{"compound": "(010) Hg3Se4Sn surface", "space_group": "Pmn21", "system": "15.0-Å-thick slab", "method": "HSE06", "valence band maximum below the vacuum level [eV]": 5.0}
{"compound": "(010) PbSSnTe surface", "space_group": "P21/m", "system": "8.6-Å-thick slab", "method": "LAK", "valence band maximum below the vacuum level [eV]": 4.6}
{"compound": "(010) BiCuSe3Sr surface", "space_group": "P21/m", "system": "4.1-Å-thick slab", "method": "HSE06", "valence band maximum below the vacuum level [eV]": 5.1}
{"compound": "(11-20) RbSTl surface", "space_group": "P3m1", "system": "8.6-Å-thick slab", "method": "PBEsol", "valence band maximum below the vacuum level [eV]": 3.5}
{"compound": "In2S3", "space_group": "Cm", "system": "ultrathin sheet, 2L", "method": "TPSS", "remark": "doubtful", "valence band maximum below the vacuum level [eV]": 6.4}
{"compound": "K2Na2HgAs2", "space_group": "R-3m", "system": "(11-20) surface, 8.0 Å film", "method": "HSE06", "valence band maximum below the vacuum level [eV]": 3.4}
{"compound": "GaAl2As2Sb", "space_group": "Imm2", "system": "(010) surface, 18.5 Å film", "method": "LDA", "valence band maximum below the vacuum level [eV]": 4.9}
{"compound": "(10-11) BaO6Ta2 surface", "space_group": "P-31m", "system": "10.7-Å-thick slab", "method": "HSE06", "valence band maximum below the vacuum level [eV]": 8.0}
{"compound": "SSe3Sn2", "system": "ultrathin sheet", "method": "LDA", "valence band maximum below the vacuum level [eV]": 6.2}
{"compound": "SnTeS4", "space_group": "P2/m", "system": "sheet, 2 layers", "method": "LDA", "valence band maximum below the vacuum level [eV]": 6.0}
{"compound": "CsClF", "space_group": "I4/mmm", "system": "(110) surface, 9.0 Å film", "method": "HISS", "valence band maximum below the vacuum level [eV]": 7.8}
{"compound": "Ga2Al3As3Sb2", "space_group": "Imm2", "system": "(010) surface, 8.3 Å film", "method": "HSE06", "valence band maximum below the vacuum level [eV]": 5.2}